Compound	Symmetry	System	Method	Remark	Work function [eV]
Co₂PtTe₆(11-20) surface	P-31m	film 6.7 angstroms in thickness	EV93	-	4.55
TaPt₃Ni(110) surface	C2/c	film 8.5 angstroms in thickness	SOGGA	-	4.88
In₃Se₂S₂(110) surface	C2/m	film 7.4 angstroms in thickness	DFT (LDA)	-	5.17
Sc₂RuSn	-	(110) surface slab, roughly 9 angstroms thick, using the ordered phase's crystallographic axes	DFT-r2SCAN	-	3.98
CoNi₃Cu₂(11-20) surface	P3m1	film 4.9 angstroms in thickness	HISS	-	4.25
Sr₃RuC₄(010) surface	C2/m	film 7.5 angstroms in thickness	r²SCAN+SOC	-	2.52
Mn₃Co₂(001) surface	C2/c	film 5.8 angstroms in thickness	DFT-r2SCAN	doubtful	4.30
V8Au	I4/mmm	(100) surface, 4.4 Å film	DFT-PBEsol	-	3.80